Computed values

At the transition-state theory on r2SCAN+rVV10 (no better than guessing on published processes) level, the initial uptake of MoCl5 after the inhibitor butanoic acid (100 Pa; a layer with a one-molecule gap in each cell wherever it stays) on bare Mo(110) vs. a-SiO₂ (4.1 OH/nm²) (P_prec = 10 Pa) (remark: this method missed its lab check on sticking probabilities; first steps on ideal surfaces, not a film's selectivity; one patch of a glass that a learned potential made; the slab has a lower form; this approach missed its lab check on selectivity; uptake on SiO2 is rough) shows a log10 of the uptake selectivity for Mo(110) over SiO₂ (ratio of rates) at 250 °C of 2.8.